DFT results

Calculations on the recoil ejection of Pd from the surface of pristine Pd(111) (topmost Pd atom kicked along the outward surface normal, bonded by 9 Pd-Pd bonds, 0.79 nm² supercell, T = 0 K) with r2SCAN molecular dynamics (remark: this method missed its lab check on differences between elements' cohesive energies; r2SCAN probably overstates the slab's magnetism) yield an energy threshold for recoil-induced ejection (E$_{thr}$) of 5.49 eV and a ratio of threshold recoil energy to frozen-atom removal energy of 1.05.
With r2SCAN molecular dynamics, we obtain for the recoil ejection of AlCl from the surface of initially clean Al(110) with 1.1 Cl atoms added per nm² (kick along the outward normal to the group fragment of 1 Al and 1 Cl as a whole, which has 7 Al-Al bonds to the surface and whose Al lies 2.15 Å below the highest atom, 0.90 nm² cell at 0 K) (remark: this method missed its lab check on differences between elements' cohesive energies; the threshold for a recoil of one of its atoms alone could be quite different) an energy threshold for recoil-induced ejection (E$_{thr}$) of 2.65 eV and a ratio of threshold recoil energy to frozen-atom removal energy of 1.10.
With r2SCAN molecular dynamics, we obtain for the recoil ejection of Si from the surface of a-SiO$_2$ with OH (reconstructed) (kick along the outward normal to the Si atom and not to its ligands, which has 4 Si-O bonds to the surface or its ligands and lies 2.57 Å below the highest atom, 1.45 nm² cell at 0 K) (remark: not checked against measurements; it passes close to another atom; a learned potential made the glass) a recoil threshold E$_{th}$, Si removed as Si(OH) of 29.3 eV.
With r2SCAN molecular dynamics, we obtain for the recoil ejection of HfF from the surface of fluorinated monoclinic HfO2(001), with 7.6 bridging F per nm², then modified (added HF: 0.9 per nm²) (kick along the outward surface normal applied to HfF as a unit, 4 Hf-O and 2 Hf-F surface bonds, Hf 1.74 Å beneath the topmost atom, 1.06 nm² supercell, T = 0 K) (remark: not checked against measurements; may be off, as the trajectory didn't conserve energy well; it passes close to another atom; the threshold for a recoil of one of its atoms alone could be quite different) a recoil threshold E$_{th}$, Hf removed as HfF$_3$(OH) of 13.8 eV.
With r2SCAN molecular dynamics, we obtain for the recoil ejection of NH from the surface of AlN(10-10), with one OH on each top Al and one H on each top N (kick along the outward normal to the group NH as a whole, which has 3 N-Al bonds to the surface and whose N lies 2.25 Å below the highest atom, 0.93 nm² cell at 0 K) (remark: not checked against measurements; the threshold for a recoil of one of its atoms alone could be quite different) an energy threshold for recoil-induced ejection (E$_{thr}$) of 10.6 eV and a ratio of threshold recoil energy to frozen-atom removal energy of 1.32.
With r2SCAN molecular dynamics, we obtain for the recoil ejection of H from the surface of hydroxylated anatase TiO2(001), with 4.7 terminal OH per nm² (outermost H atom with 1 H-O bond to the surface, recoil along the outward surface normal, 1.28 nm² cell, 0 K) (remark: not checked against measurements) an energy threshold for recoil-induced ejection (E$_{thr}$) of 5.80 eV and a ratio of threshold recoil energy to frozen-atom removal energy of 1.09.
Calculations on the recoil ejection of Ti from the surface of TiN(100) after 11.2 per nm² N-to-2 O replacements on the bare surface (Ti bonded to 5 O atoms of the slab and 0.44 Å lower than the highest atom, initial velocity along the outward normal, 0.71 nm² supercell, T = 0 K) with r2SCAN molecular dynamics (remark: not checked against measurements; the free atom's calculated spin isn't the real one's) yield an energy threshold for recoil-induced ejection (E$_{thr}$) of 11.3 eV and a ratio of threshold recoil energy to frozen-atom removal energy of 0.87.
Calculations on the recoil ejection of AlF from the surface of reconstructed OH-terminated amorphous Al$_2$O$_3$ surface after OH-to-F exchange at 5.4 nm⁻² (AlF kicked as a unit along the outward surface normal, shared ligands included, bound by 3 Al-O and 1 F-Al bonds, Al 2.24 Å below the topmost atom, 1.11 nm² supercell, T = 0 K) with r2SCAN molecular dynamics (remark: not checked against measurements; a learned potential made the glass; the threshold for a recoil of one of its atoms alone could be quite different) yield a recoil threshold E$_{th}$, Al removed as AlFO of 20.9 eV.
With r2SCAN molecular dynamics, we obtain for the recoil ejection of F from the surface of initially bare diamond(100), with symmetric dimers (2×1), then modified (added F: 4.0 per nm²) (outermost F atom with 1 F-C bond to the surface, recoil along the outward surface normal, 1.01 nm² cell, 0 K) (remark: this method missed its lab check on differences between elements' cohesive energies) an energy threshold for recoil-induced ejection (E$_{thr}$) of 5.57 eV and a ratio of threshold recoil energy to frozen-atom removal energy of 1.11.
With r2SCAN molecular dynamics, we obtain for the recoil ejection of SiH3 from the surface of Si(111), with one H on each top Si atom, then modified (added HCl: 3.5 per nm²) (kick along the outward normal to the group SiH3 as a whole, which has 1 Si-Si bond to the surface and whose Si lies 0.89 Å below the highest atom, 1.15 nm² cell at 0 K) (remark: this method missed its lab check on differences between elements' cohesive energies; the threshold for a recoil of one of its atoms alone could be quite different) an energy threshold for recoil-induced ejection (E$_{thr}$) of 3.88 eV and a ratio of threshold recoil energy to frozen-atom removal energy of 1.28.
With r2SCAN molecular dynamics, we obtain for the recoil ejection of MoF from the surface of initially clean Mo(110) with 3.6 F atoms added per nm² (kick along the outward normal to the group MoF as a whole with ligands that it shared with its neighbours, which has 10 Mo-Mo and 2 F-Mo bonds to the surface and whose Mo lies 1.43 Å below the highest atom, 0.84 nm² cell at 0 K) (remark: this method missed its lab check on differences between elements' cohesive energies; the threshold for a recoil of one of its atoms alone could be quite different) an energy threshold for recoil-induced ejection (E$_{thr}$) of 8.86 eV and a ratio of threshold recoil energy to frozen-atom removal energy of 1.00.
Calculations on the recoil ejection of N from the surface of bare (10$\bar{1}$0)-oriented GaN surface (N bonded to 4 Ga atoms of the slab and 0.91 Å lower than the highest atom, initial velocity along the outward normal, 0.99 nm² supercell, T = 0 K) with r2SCAN molecular dynamics (remark: not checked against measurements) yield an energy threshold for recoil-induced ejection (E$_{thr}$) of 8.92 eV and a ratio of threshold recoil energy to frozen-atom removal energy of 1.09.
Calculations on the recoil ejection of Si from the surface of reconstructed β-Si$_3$N$_4$(0001) surface, free of adsorbates (Si bonded to 4 N atoms of the slab and 0.61 Å lower than the highest atom, initial velocity along the outward normal, 1.50 nm² supercell, T = 0 K) with r2SCAN molecular dynamics (remark: not checked against measurements; a weaker kick sends it skimming sideways, and might free it in the end) yield an energy threshold for recoil-induced ejection (E$_{thr}$) of 19.3 eV and a ratio of threshold recoil energy to frozen-atom removal energy of 1.33.
Calculations on the recoil ejection of SiCl from the surface of Si$_{0.5}$Ge$_{0.5}$(100)-(2×1) with one H on each dimer atom, then H replaced by Cl at 0.8 per nm² (whole SiCl group kicked along the outward surface normal, 3 Si–Ge bonds to the surface, group's Si atom 1.94 Å below the topmost atom, 1.22 nm² cell, 0 K) with r2SCAN molecular dynamics (remark: not checked against measurements; the threshold for a recoil of one of its atoms alone could be quite different) yield an energy threshold for recoil-induced ejection (E$_{thr}$) of 7.84 eV and a ratio of threshold recoil energy to frozen-atom removal energy of 1.34.